Simulation summary

Na3AsSe3 (P2_13) / r2SCAN+rVV10 / As 4s electron count per atom (filled states): 1.8 / normalized first moment of the occupied As 4s projected density of states about the VBM: -10.20 eV / As 4p electron count per atom (filled states): 2.9 / Se 4p electron count per atom (filled states): 4.9 / normalized first moment of the occupied Se 4p projected density of states about the VBM: -1.51 eV
ZnInSnS4 (Imma) / r2SCAN / width of the hyperbolic region: 0.13 eV / mean ε2 over 800–2500 nm (interband only, no Drude term): 0.45
TlBa2BiO6 (C2/m) / r2SCAN / DOS effective mass md* of the conduction band: 0.56 mₑ / conduction band effective density of states Nc at 300 K: 1e+19 cm^-3 / gap to the next-higher conduction band: 4.94 eV / valence-band hole effective mass: 0.84 mₑ / density of states effective mass of holes: 2.5 mₑ / effective density of states for holes at T = 300 K: 1e+20 cm^-3
Pd5In6 (Immm) / r2SCAN / real part ε1 of the complex permittivity for 633 nm light: -5.0 / dielectric loss factor ε″ at 633 nm wavelength: 9.7
Fr4NpO5 (I4) / r2SCAN+rVV10 / enthalpy of formation: -2.25 eV atom⁻¹
Rb2Ag2PuTe4 (C2/m) / r2SCAN+rVV10 / ⟨q_Bader⟩(Rb): 0.78 e / ⟨q_Bader⟩(Ag): 0.09 e / ⟨q_Bader⟩(Pu): 1.62 e / ⟨q_Bader⟩(Te): -0.84 e
PtGeAs (P2_1/c) / r2SCAN / ⟨q_Bader⟩(Pt): -0.60 e / ⟨q_Bader⟩(Ge): 0.60 e / ⟨q_Bader⟩(As): 0.00 e
Y2Pt3CuAl4 (P-4m2) / r2SCAN / ⟨q_Bader⟩(Y): 1.81 e / ⟨q_Bader⟩(Pt): -3.24 e / ⟨q_Bader⟩(Cu): -0.94 e / ⟨q_Bader⟩(Al): 1.77 e
NaMg(SO4)F (C2/c) / r2SCAN / unsigned quadrupole coupling constant (QCC) of Mg: 13.2 MHz / Mg NQR frequency ν_NQR (highest line): 3.90 MHz / EFG tensor eigenvalue Vzz for S: 0.46 ×10²¹ V/m² / EFG asymmetry parameter η at the S site: 0.51 / unsigned quadrupole coupling constant (QCC) of S: 0.773 MHz / S NQR frequency ν_NQR (highest line): 0.403 MHz
CuGaF6 (C2/m) / r2SCAN+rVV10 / hole eff. mass (b direction): 9.9 mₑ / hole effective mass at 2° from the a axis: 30 mₑ
Na3Tl3MnI8 (R-3m) / r2SCAN+U+rVV10 / E_hull: 39 meV per atom / crystallographic density Dx: 5.03 g cm⁻³ / heat of formation with spin-orbit effects included: -0.972 eV atom⁻¹
Y2TiPt3Ge4 (P-4m2) / r2SCAN / EFG tensor eigenvalue Vzz for Y: 3.51 ×10²¹ V/m² / EFG asymmetry parameter η at the Y site: 0.57 / EFG tensor eigenvalue Vzz for Ti: 0.03 ×10²¹ V/m²
Sr3Rh4Ga2 (C2/m) / r2SCAN / reflectance at 450 nm: 51 % / reflectance at 550 nm: 49 % / reflectance at 633 nm: 50 % / reflectance at 650 nm: 51 %
Co4BP3 (Pm) / r2SCAN / L* value: 76 / CIELAB a*: -2 / CIE 1976 b* coordinate: 5 / C*ab: 5
La3YSb2 (Immm) / r2SCAN+rVV10 / resistivity–mean free path product along the worst axis: 42.7 ×10⁻¹⁶ Ω m² / spin polarization of the current: 48 %
CsMg3ZnP3 (Pmm2) / HSE06 / calculated min. direct gap: 2.11 eV / calculated fundamental gap including spin–orbit effects: 1.97 eV
Mn3Fe2O8 (Pmn2_1) / r2SCAN+U shifted to the HSE06 gap / calculated absorption onset energy minus bandgap: 0.17 eV / direct absorption edge (α = 10 μm⁻¹): 0.68 eV / absorption coefficient at 589 nm from direct transitions: 16 per μm / ideal solar cell efficiency η (thickness L = 0.5 μm, direct absorption): 11.1 %
C4H4N2NiO10V4 (Cmcm) / r2SCAN+rVV10 / EFG tensor eigenvalue Vzz for Ni: -5.73 ×10²¹ V/m² / EFG asymmetry parameter η at the Ni site: 0.06 / unsigned quadrupole coupling constant (QCC) of Ni: 22.4 MHz / Ni NQR frequency ν_NQR (highest line): 11.2 MHz / EFG tensor eigenvalue Vzz for V: 6.17 ×10²¹ V/m² / EFG asymmetry parameter η at the V site: 0.33
Pd3PtAg2 (P2_1/m) / r2SCAN / ε2 at 0.5 eV excluding the intraband (Drude) term: 107 / ε2 at 0.75 eV excluding the intraband (Drude) term: 57 / ε2 at 1 eV excluding the intraband (Drude) term: 39 / ε2 at 1.25 eV excluding the intraband (Drude) term: 30 / ε2 at 1.5 eV excluding the intraband (Drude) term: 24 / ε2 at 2 eV excluding the intraband (Drude) term: 17
Ca2FePtO6 (P2_1/c) / r2SCAN+U / log-log slope of magnetic moment versus volume: 0.58 / bulk modulus of elasticity: 172 GPa
HgGeS3 (P-1) / r2SCAN+rVV10 shifted to the HSE06 gap / long-wavelength index of refraction: 2.47 / electronic contribution to the dielectric constant: 6.10 / n at 589 nm: 2.62 / long-wavelength Δn: 0.306 / birefringence Δn at 589 nm: 0.341 / Abbe value: 12
Zr7Bi (Fm-3m) / r2SCAN / mean Zr Bader volume: 21.9 Å3 / mean Bi Bader volume: 31.2 Å3
MnRhPt6 (P4/mmm) / r2SCAN / 3d-projected local density of states at the Fermi level per eV per manganese atom: 0.22 / 4d-projected local density of states at the Fermi level per eV per rhodium atom: 2.19 / 5d-projected local density of states at the Fermi level per eV per platinum atom: 1.21
NaAu2Sb2 (C2/m) / r2SCAN+rVV10 / absorption cross section per particle volume (C_abs/V) for a small sphere immersed in water, 400 to 700 nm: 12 μm²/μm³ / absorption cross section per particle volume (C_abs/V) for a small sphere immersed in water, 700 to 1350 nm: 7.5 μm²/μm³